rhombohedral Cs₂Zn₃NpF₁₂ (No. 166)
functional: r2SCAN+U
quadrupole coupling size (Zn): 21.9 MHz
highest NQR line (Zn): 6.50 MHz

CsAgP2O6 (P21/c)
functional: DFT-r2SCAN
bulk modulus: 36 GPa